AM05 predicts that Mg7In [Fm-3m] has a formation energy of -0.04 eV per atom.
SevenNet-l3i5 (machine-learned potential) predicts that antiperovskite La3InO [Pm-3m] (+1.5% uniaxial strain along [110]) has a lowest optical phonon at the zone centre (negative if imaginary) of 27.57 cm⁻¹.
BEEF-vdW predicts that orthorhombic Sr5Se4Te [Immm] (+1.2% uniaxial deformation along [001]) has a volume of 33.5 Å³ per atom.
GFN1-xTB (tight binding) predicts that PbSi5C6 [P31m] has a volume of 12.1 Å³ per atom.
DSH predicts that monoclinic Bi2Sn2O7 [C2/m] (external pressure of 12 GPa) has a theoretical smallest direct gap of 3.173 eV.
PBEsol gives rhombohedral Cs3Li3As2 [R-3m] a volume of 32.8 Å³ per atom.
vdW-DF2 gives monoclinic H2Ba2SOI2 [Cm] an elastic Debye temperature of 146.3 K.
B1WC gives hexagonal Rb2Ga2SiGe [P-6m2] a theoretical smallest direct gap of 1.003 eV.
CAM-B3LYP gives cubic Cs2SiCl6 [Fm-3m] a theoretical smallest direct gap of 7.891 eV.
r2SCAN predicts that tetragonal In2HfZn3 [P4/mmm] has a volume of 19.0 Å³ per atom.
B3LYP predicts that tetragonal SnSi2 [I-4m2] has a theoretical band gap of 1.49 eV.
PBEsol predicts that rhombohedral LiCaRuGa3 [R3m] (+1.5% equibiaxial strain in (0001)) has a theoretical band gap of 0.00 eV.
HSE06 gives In3Al2As3P2 [Cm] a formation energy of -0.46 eV per atom.
PBEsol gives tetragonal Ti3Mn2Fe [P4/mmm] (+3% (001) biaxial strain, out-of-plane dimension fixed) (remark: without LO-TO splitting) a highest zone-center phonon of 317 cm⁻¹.
r2SCAN gives monoclinic InAlBSb3 [Cm] a volume of 26.9 Å³ per atom.
PBEsol predicts that CdMgZnS3 [Cc] has a hole mass (harmonic mean over directions) of 0.434 m_e, a shear modulus (Hill average) of 22.00 GPa, a Young's modulus (Hill average) of 59.31 GPa, a highest zone-centre vibration of the computed cell of 346.8 cm⁻¹, an energy of mixing from CdZn2S3 and CdMg2S3 in the Cc structure of 3.399 meV/atom and a Poisson's ratio (Hill average) of 0.348.
MACE-MPA-0 (machine-learned potential) gives rhombohedral MgGa2HfO6 [R3] a volume of 10.8 Å³ per atom.
WC predicts that rhombohedral TiMoC2 [R3m] has a density of states within about 0.2 eV of the Fermi level of 0.058 states/eV per atom.
PBEsol gives tetragonal Ti3Pd2Zn [P4mm] a Drude plasma energy (along c) of 2.520 eV, a resistivity times mean free path, ρλ (mean over directions) of 14.86 10⁻¹⁶ Ω m², a resistivity times mean free path, ρλ (in the basal plane) of 12.65 10⁻¹⁶ Ω m², a resistivity times mean free path, ρλ (along c) of 22.83 10⁻¹⁶ Ω m², a Poisson's ratio (Hill average) of 0.358 and a longitudinal speed of sound in a polycrystal of 5.244 km/s.
PBEsol+SOC predicts that rhombohedral NaLi2Ac3Sb3H3 [R3] (remark: doubtful: it includes the strain energy of another functional's geometry) has an energy of mixing from LiAcSbH and NaAcSbH in the P3m1 structure of 1.570 meV/atom.
PET-MAD-S 1.6 (machine-learned potential) predicts that trigonal Rb2YScS4 [P-3m1] has a shear modulus (Hill average) of 27.90 GPa, a Young's modulus (Hill average) of 70.10 GPa, an elastic constant C11 of 87.33 GPa, an elastic constant C12 of 31.54 GPa, an elastic constant C13 of 24.98 GPa and an elastic constant C33 of 93.64 GPa.
PBEsol predicts that rhombohedral Ba2AgP [R3m] (remark: doubtful) has a mean electronic relative permittivity of 11.09, a mean lattice thermal conductivity at 300 K of 0.742 W/(m K), a lattice thermal conductivity across the c axis at 300 K of 0.768 W/(m K), a lattice thermal conductivity along the c axis at 300 K of 0.690 W/(m K), a mean lattice thermal conductivity at 300 K with a single isotope of each element of 0.743 W/(m K) and a long-wavelength refractive index (mean over directions) of 3.330.
HSE06 predicts that Sc6NiRu2Ir3 [C2/m] has a formation energy of -1.00 eV per atom.
HSE06 predicts that rhombohedral CsPbCl3 [R-3c] (fixed CsPbBr3 cell) has a theoretical band gap of 3.37 eV.